Calculated properties

Calculations on C26H10N4S4 (P-1, no. 2) with r²SCAN+rVV10 shifted to the HSE06 gap yield a direct absorption at 589 nm of 30 per μm.
Calculations on CrNiP (Pnma) with r²SCAN+SOC yield an orbital moments (spins along b, Cr) of -0.006 μB and an orbital moments (spins along a, Cr) of -0.006 μB.
Calculations on Nb substituting for Hf in HfSnSi2O7 (C2, no. 5) (in the growth that favours it most) with r²SCAN with HSE06 band edges yield a formation energy with Fermi level in mid gap of 0.54 eV.
With r2SCAN, we obtain for LaCu7O12 (Im-3) (at 600 K) a frequency below which heat is carried (50%) of 72 cm-1 and a frequency below which heat is carried (90%) of 209 cm-1.
Calculations on Ni6Ir2Si (C2/m, no. 12) with r²SCAN+SOC yield an orbital moments (spins along [1 0 0.77], Ir) of 0.037 μB and an orbital moments (spins along b, Ir) of 0.031 μB.
With GW (G0W0 from r²SCAN), we obtain for Cs2KCrF6 (Fm-3m, no. 225) a distance between the two spins' conduction bottoms of 0.54 eV.
Calculations on SrCrSi4O10 (P4/ncc) (at 300 K) with r²SCAN+U yield a lattice thermal conductivity of 1.8 W/(m K), an isotopically pure lattice thermal conductivity of 1.8 W/(m K), a lattice thermal conductivity in 100 nm grains of 1.7 W/(m K), a lattice thermal diffusivity of 0.91 mm²/s and a heat capacity weighted anharmonic linewidth percent of frequency of 3.4.
With r2SCAN, we obtain for the 197Au Mössbauer spectrum of BaAg2Au4 (I4/mmm) a quadrupole splitting (Au) of -1.87 mm/s, a field gradient Vzz (Au) of -16.3 ×10²¹ V/m² and a field gradient's asymmetry (Au) of 0.72.
With G0W0 from r²SCAN, we obtain for Pb2VO2(SeO3)2Cl (P21, no. 4) (on the r2SCAN structure) a calculated band gap of 3.03 eV. Experimentally, Pb2VO2(SeO3)2Cl (monoclinic) has a band gap of 2.41 eV.
Calculations on Y5Zn2Ga (I4/mcm, no. 140) with r2SCAN yield an electrons outside the atoms per formula unit of 0.03.
With r²SCAN+SOC, we obtain for Zn2MnPd2O8 (C2/m, no. 12) an orbital moments (spins along [1 0.32 −0.15], Mn) of -0.014 μB.
With r2SCAN, we obtain for Tc2P3 (C2/m, no. 12) a least unscreened plasma energy over polarisations of 1.77 eV.
With r2SCAN, we obtain for Ti6Zn5In (Immm, no. 71) a Curie Weiss temperature of 287 K.
With G0W0 from r²SCAN, we obtain for pyrochlore Y2Ti2O7 (Fd-3m) (on the r2SCAN structure) a calculated least direct gap of 4.63 eV.
With HSE06, we obtain for a statistically disordered mixed crystal of Pb0.873Sn0.127S (Fm-3m, no. 225) a calculated band gap of 0.62 eV.
Calculations on the 193Ir Mössbauer spectrum of LiAcIr2Ga2 (P-3m1) with r2SCAN yield a quadrupole splitting (Ir) of 1.35 mm/s, a field gradient Vzz (Ir) of 8.77 ×10²¹ V/m² and a field gradient's asymmetry (Ir) of 0.00.